Simulation summary

When an O atom (bonded to 1 In and 2 Ga; 2.73 Å from the defect) at an O vacancy holding one H (charge +1; as H on metal; the missing O was bonded to 1 In, 1 Ga and 1 Zn; nearest metals Ga at 1.8 Å, Zn at 1.9 Å, In at 2.2 Å, Zn at 3.2 Å and Ga at 3.2 Å) in InGaZnO₄ quenched into the amorphous state at 270 K ps⁻¹ is calculated with r2SCAN (remark: such values missed their lab check; a learned potential made the glass), the ¹⁷O NMR quadrupolar coupling parameter C_Q is 5.15 MHz and the electric-field-gradient (EFG) asymmetry η is 0.20.
We ran rev-vdW-DF2//r²SCAN+rVV10 on the reaction [C5H7O2]* + Ru(PhEt)(Et-chd) → [C5H7O2]Ru(PhEt)* + Et-chd (Ru(PhEt)(Et-chd) = (1-ethyl-1,4-cyclohexadiene)(ethylbenzene)ruthenium) at a full inhibitor layer of acetylacetone (enol) (bound by Hacac → C5H7O2* + ½ H2; 3.4 per nm²), less one molecule per cell, on bare (100) face of TiN (1.78 nm² of surface per supercell) (remark: not checked against measurements; a higher saddle may lie on the way; from a constrained structure, not a true saddle; its electronic state is in doubt) and found that its ΔE‡ (from the adsorbed state) is 2.46 eV.
We ran r²SCAN+rVV10 on the reaction O-Hf(NEt2)3* → O-Hf(NEt2)(NEtCHMe)* + HNEt2 (hydrogen transfer between ligands; following O-H* + Hf(NEt2)4 → O-Hf(NEt2)3* + HNEt2; the grafted Hf is bonded to one O and one OH of the surface) on silanol-terminated SiO₂(101) in the α-cristobalite structure, αOH = 4.9 OH/nm² (single silanols only) (slab model with a 1.63 nm² lateral cell) (remark: not checked against measurements; other bonds change too) and found that its reverse activation barrier measured from the adsorbed final state is 0.72 eV and its overall reaction barrier, maximum energy rise from any state to a subsequent state, including product desorption is 1.93 eV.
We ran r²SCAN-D4//ωB97X-D3(BJ) on the gas-phase dissociative ionization e⁻ + SbCl2Br → SbCl2 + Br⁺ + 2 e⁻ (remark: not checked against measurements) and found that its thermochemical reaction threshold ΔE(0 K) is 14.67 eV.
When the reaction PH3(g) → PH2* + H* (dissociative adsorption; PH2 goes to the Ga atom and H to the As atom) at the two atoms of one dimer (bare Ga and bare As) on clean (001) surface of GaAs in the c(4×4)α reconstruction (at the center dimer of a dimer block, 1.28 nm² supercell) is calculated with HSE06-D3(BJ)//r²SCAN+rVV10 (remark: not checked against measurements), the E_ads before reaction (negative = bound) is -0.91 eV and the ΔE_rxn from the separated reactants to the product is -0.59 eV.
When an O atom (bonded to 1 Al at 1.85 Å and 3 Hf at 2.04 to 2.76 Å; 1.8 Å into the amorphous HfO2 from the electrode's outer plane) in a stack of amorphous HfO₂ sandwiched between Ti₃AlC(001) electrodes is calculated with LAK ΔSCF on r²SCAN geometries (remark: atoms' shifts narrowly missed their lab check; one small model of the interface; the stack's own moments are left out; the oxide's binding energies are probably too high), the BE(O 1s) from the Fermi level after calibration against a single measured line is 530.75 eV.
When a free-standing (10-10) nanofilm (thickness 1.19 nm) of hexagonal osmium (Os) (space group No. 194) (10 atomic layers, Os termination top and bottom, bulk-truncated d12 = 0.79 Å) is calculated with RPBE on rescaled r²SCAN geometries (remark: this method missed its lab check on elements' work functions), the workfunction ϕ is 4.93 eV.
We ran r²SCAN+rVV10//rev-vdW-DF2 on SiI3CH2CHCH2 adsorbed on Co/Si-terminated CoSi(100) (remark: the same calculation in rev-vdW-DF2 missed its lab check on binding energies; the slab's lower magnetic state isn't used) and found that its ΔG of adsorption at 200 °C and a pressure of 10 Pa, harmonic adsorbate model is -1.07 eV, its ΔG of adsorption at 300 °C and a pressure of 10 Pa, harmonic adsorbate model is -0.75 eV and its ΔG of adsorption at 400 °C and a pressure of 10 Pa, harmonic adsorbate model is -0.43 eV.
We ran rev-vdW-DF2 on solid C12H26Br2N2Si (SMILES CC1C(C)N(C(C)(C)C)[Si](Br)(Br)N1C(C)(C)C) (disordered molecular crystal modeled as ordered, space group P21/c, 4 formula units in the primitive cell) (remark: this method missed its lab check on differences between like compounds; this functional's sublimation energies depend on the pseudopotentials) and found that its static-lattice sublimation energy is 102.7 kJ mol⁻¹, its ΔH_sub(298 K) estimated as ΔE_static − 2RT is 97.8 kJ mol⁻¹, its static sublimation energy without molecular relaxation is 105.2 kJ mol⁻¹ and its negative of the intramolecular strain energy in the crystal is -2.5 kJ mol⁻¹.
When butanal adsorbed on Si(100)-(2×1), with one H on each dimer atom (coverage 0.85 per nm², reacted: C4H9O (with H from the surface, on Si)) is calculated with ωB97M-V//r²SCAN+rVV10 (remark: not checked against measurements; other products may be lower), the reactive adsorption energy E_ads vs. gas-phase adsorbate (more negative = stronger binding) is -1.95 eV.
We ran r²SCAN+rVV10 on a single Mo adatom on Ta(110) with Zn in a quarter of its top layer (remark: the added element's arrangement is assumed) and found that its shortest distance to an Ta atom at the most stable adsorption site is 2.41 Å, its perpendicular height over the clean surface's highest atom, in the most favorable site is 1.35 Å, its Bader charge in the ground-state adsorption site is -0.46 e and its adatom spin moment magnitude (Hirshfeld) at the preferred adsorption site is 0.00 Bohr magnetons.
We ran r²SCAN-D4//ωB97X-D3(BJ) on the gas-phase dissociative electron attachment e⁻ + Nb(SH) → Nb⁻ + SH (remark: not checked against measurements; an atom's spin-orbit lowering may be too small) and found that its thermochemical reaction threshold ΔE(0 K) is 3.08 eV.
We ran HSE06 on a selenium-for-oxygen substitution in beta-gallium oxide (space group No. 12) (O site (CN = 3, two octahedral Ga neighbors), charge state 0) and found that its Se self-force constant along the softest principal axis is 11.8 eV/Å², its middle eigenvalue of the on-site force-constant matrix of Se is 14.1 eV/Å² and its on-site spring constant k_max of selenium in the direction of greatest stiffness is 23.5 eV/Å².
We ran r²SCAN+rVV10 on a free-standing (010) film of 6 cation layers cut from monoclinic (P21/c) HfO2 (with 2 × (O replaced by 2 F) on each face per 26 Å² cell) (remark: not checked against measurements) and found that its average Bader charge on the cations of cation plane 1, counting inwards from the surface (mean of the two sides) is 2.73 e, its average Bader charge on the cations of cation plane 2, counting inwards from the surface (mean of the two sides) is 2.65 e and its average Bader charge on the cations of cation plane 3, counting inwards from the surface (mean of the two sides) is 2.65 e.
We ran harmonic transition-state theory on optB88-vdW//rev-vdW-DF2 on the reaction CHCHCHCHCC* + O* → CCHCHCHCC* + OH* on Mo(111) (remark: the same calculation in rev-vdW-DF2 missed its lab check on barriers) and found that its log10 of the forward rate coefficient in s⁻¹ per surface site at 200 °C, for unit coverages of the reactants is 5.7, its log10 of the forward rate coefficient in s⁻¹ per surface site at 300 °C, for unit coverages of the reactants is 6.9, its log10 of the forward rate coefficient in s⁻¹ per surface site at 400 °C, for unit coverages of the reactants is 7.8 and its log10 of the backward rate constant in site⁻¹ s⁻¹ at 300 °C and unit coverages is 7.5.
We ran r²SCAN on r²SCAN+rVV10 geometries on a Br atom (bonded to 3 Ir of the surface) of reacted HBr (split into Br (on Ir) and H (on Ir)) on bare Ir(111) surface (coverage 0.98 × 10¹⁴ cm⁻²) (remark: other products may be lower) and found that its Br Bader charge (ground state) is -0.20 e, its atoms-in-molecules (AIM) charge on Br with the core vacancy present and its charge counted is 0.10 e and its screening electrons gained by the adsorbate with the core hole (Bader count, which overstates charge transfer) is 0.70.
When 1L-SnSe₂ on polar 1L-Ga₂Se₃ (α-In₂Se₃ type) (1×1-on-1×1 interface, polar layer strained to the common lattice, its dipole oriented away from the SnSe₂ adjoining its hexacoordinate side) is calculated with optB86b-vdW (remark: not checked against measurements), the interlayer E_bind is 21.32 meV/Å^2 and the d_int (distance between the layers' facing atomic planes) is 2.950 Å.
When a tungsten-for-boron substitution in zincblende boron phosphide (space group No. 216) is calculated with r2SCAN, the Bader charge of the W atom in charge state +1 is 0.94 e, the Bader charge of the W atom in charge state 0 is 0.76 e and the Bader charge of the W atom in charge state -1 is 0.63 e.
When In-substituted wurtzite Al₀.₈₃Sc₀.₁₇N (16.7% cation-site substitution) (stress-free, one Al₃₂Sc₈In₈N₄₈ SQS, most favourable unconstrained ferroelectric reversal path identified in a cell of 48 f.u.) is calculated with r²SCAN+rVV10, the VTS per cation is 23.76 Å3, the c/a ratio in the transition-state geometry is 1.576 and the theoretical bandgap energy (at the transition state) is 2.79 eV.
When a zinc–oxygen divacancy (V_Zn–V_O) in wurtzite zinc oxide (space group No. 186) (charge +1, spin 1/2, about C1 symmetry, nucleus: O with 4 Zn at 1.96 to 1.98 Å, 3.02 Å from the atom with the most spin) is calculated with r²SCAN on HSE06 geometries (remark: in a test radical the isotropic part was over 25% off the all-electron value), the a_iso(¹⁷O) is -4.22 MHz and the anisotropic ¹⁷O hyperfine coupling constant b (A∥ = a + 2b) is -6.55 MHz.
We ran r²SCAN-D4//ωB97X-D3(BJ) on gaseous SiMeEt (name: ethyl(methyl)silicon) (remark: this method's mean absolute error is over its lab check's limit) and found that its AEA is 0.72 eV.
When the aqueous cleavage of the Si-O bond of Si(OH)3-OHf(OH)3 (a cluster model of a silicate of Hf) by OH⁻ (3 further explicit waters, etchant at 1 mol/L, associative path) is calculated with LC-ωPBE-D3(BJ)/SMD//B3LYP-D4 (remark: this method missed its lab check; the change with temperature is unreliable; the metal has fewer neighbors than in many solids, so may react far more easily than its film; the metal may hold too few waters; forms with a further bridge, which can be much lower, were left out), the log10 of the Eyring rate constant per bond (s⁻¹) at 80 °C and 1 M etchant is 0.9.
We ran r²SCAN on r²SCAN+rVV10 geometries on a surface N atom (bonded to H and Si, and to Si of the adsorbate; donating an H bond to N; level with the adsorbate-free surface's top heavy atom) beside the adsorbed product of the step N-H* + Si2H6 → N-SiH3* + SiH4 on (0001)-oriented β-Si₃N₄ with surface concentrations of 6.0 × 10¹⁴ NH₂/cm² and 6.0 × 10¹⁴ NH/cm² (coverage 0.67 × 10¹⁴ cm⁻²) (remark: the product may have lower forms) and found that its N Bader charge (ground state) is -2.03 e and its atoms-in-molecules (AIM) charge on N with the core vacancy present and its charge counted is -1.60 e.
When rupture of the silicon–oxygen bond of the low-k organosilicate model compound Si(CH₃)₃-OH by H₃PO₄ in an aqueous medium (3 more waters included explicitly, 1 mol dm⁻³ etchant, proceeds directly with no adduct) is calculated with ωB97M-V/C-PCM//B3LYP-D4 (remark: this method missed its lab check; a structure keeps a stray imaginary mode), the Gibbs energy of the transition state relative to the separated reactants (Si-O forms and Si-O breaks, 25 °C) is 99.9 kJ/mol.
We ran LAK on C15 YIr₂ (r2SCAN-relaxed structure) and found that its resistivity–mean free path product, constant-λ approximation is 25.1 ×10⁻¹⁶ Ω m².
When the reaction SiH2I2* → SiHI2* + H* on Ni/Si-terminated NiSi(010) (axes b < a < c) is calculated with harmonic transition-state theory on optB88-vdW//rev-vdW-DF2 (remark: the same calculation in rev-vdW-DF2 missed its lab check on barriers; a bond is so stretched that an adsorbate may be little more than its pieces), the log10 of the backward rate constant in site⁻¹ s⁻¹ at 300 °C and unit coverages is 6.1.
When B on O's site in ferroelectric LiTaO3 (space group R3c) is calculated with HSE06, the nearest-neighbor B-Ta distance (charge state -3) is 2.08 Å and the magnitude of the B displacement from its lattice site for defect charge -3 is 0.86 Å.
When perovskite BaTiO3 with 3 Sn for Ti in 8 formula units (one quasi-random cell, stress-free, space group Cm, pseudocubic axes a ≤ b ≤ c, single domain at 0 K and fixed strain) is calculated with LDA (remark: the same calculation in r2SCAN+rVV10 missed its lab check; the cell is polar, so this may be a frozen ferroelectric's response), the smallest eigenvalue of the static dielectric tensor is 30.5, the intermediate principal component of the diagonalized static dielectric tensor is 36.1 and the static dielectric constant εs (largest principal component) is 41.6.
When an N atom (bonded to H, N and C, and to Cu of the surface) of intact adsorbed MeNHNH2 on bare Cu(111) surface (coverage 1.14 × 10¹⁴ cm⁻²) is calculated with RPBE ΔSCF on r²SCAN+rVV10 geometries (remark: its lab check passed, but had no case like this), the N 1s core-electron binding energy (CEBE) from EF on a scale anchored to one measured line is 400.91 eV.
We ran HSE06 on r²SCAN geometries on a Zn atom (bonded to 3 O and 1 H; to 4 O without the defect; 2.04 Å from the defect) at an O vacancy holding one H (charge -1; as H on metal; the missing O was bonded to 1 In, 1 Ga and 2 Zn; nearest metals Ga at 1.7 Å, Zn at 2.1 Å, In at 2.5 Å, Zn at 2.9 Å and Zn at 3.5 Å) in amorphous In-Ga-Zn oxide (In:Ga:Zn = 4:2:3) (remark: such values missed their lab check; a learned potential made the glass; it may ionize in a larger cell; metals trap two of the electrons, and in HSE06 such forms are almost never as stable as charge +1) and found that its ⁶⁷Zn C_Q is -43.0 MHz.
When Ti on In's site in wurtzite InN (space group P63mc) is calculated with r2SCAN, the nearest-neighbor Ti-N distance (charge state +1) is 1.95 Å and the magnitude of the Ti displacement from its lattice site for defect charge +1 is 0.01 Å.
When wurtzite AlN with Mg on 25% of the cation sites and Ge on 25% of the cation sites (stress-free, one quasi-random Al24Mg12Ge12N48 cell) is calculated with r2SCAN (remark: the same calculation in r2SCAN+rVV10 missed its lab check), the ε∞,⊥ is 4.55 and the ε∞,∥ is 4.72.